Computed values

α-cristobalite SiO₂(101) with 4.9 Q3 silanols per nm², etch step (*O)3Si(OH) + HF(g) + H2O(g) → (*O)2SiF(OH) + *OH + H2O(g) (HF breaking the Si-O back bond, with H2O as the proton's relay), surface area of 1.63 nm² per cell by r2SCAN+rVV10 (remark: not checked against measurements) → coadsorption energy of the two molecules before reaction (negative = bound) -1.37 eV, reaction energy from the separated reactants to the separated products -0.08 eV, reaction energy from the separated reactants to the separated products, at the best site found -0.52 eV, energy of the adsorbed product state with respect to the separated reactants -0.59 eV
single Ru adatom at a square-microfacet (A-type) step on the Pt(111) surface by transition-state theory on PBEsol (remark: the same calculation in r2SCAN+rVV10 missed its lab check on barriers; the adatom is metastable, as it's lower once it enters or rearranges the surface) → rate constant k(25 °C) per path for descent of the step by hopping 42 s⁻¹, rate constant k(100 °C) per path for descent of the step by hopping 6300 s⁻¹, rate constant k(250 °C) per path for descent of the step by hopping 1.9e+06 s⁻¹, rate constant k(400 °C) per path for descent of the step by hopping 4.5e+07 s⁻¹
amorphous In-Ga-Zn oxide (In:Ga:Zn = 1:2:1), H atom (neighbours In at 1.76 Å (which has 5 O), Ga at 2.06 Å (4 O); nearest O at 2.41 and 2.58 Å) at an O vacancy holding two H (charge +2; as one H on metal and a hydroxyl; the missing O was bonded to 2 In, 1 Ga and 1 Zn; nearest metals Zn at 2.0 Å, Ga at 2.1 Å, In at 2.5 Å, In at 2.9 Å and Ga at 3.2 Å) by HSE06 on r2SCAN geometries (remark: such values missed their lab check, which had only other elements; a learned potential made the glass) → nuclear quadrupole coupling constant C_Q of ²H 0.048 MHz, asymmetry parameter η of the electric field gradient tensor 0.41
hydroxyl-terminated m-HfO₂(1̄11) with 2.3 terminal and 2.3 bridging OH groups per nm², etch step *Hf + *OH + HF(g) → *Hf-F + H2O(g) (HF turning OH into H2O), surface area of 1.31 nm² per cell by r2SCAN+rVV10 → ZPE correction to the adsorption energy before reaction 0.08 eV, ΔE_ZPE for the reaction, from isolated reactants to isolated products 0.01 eV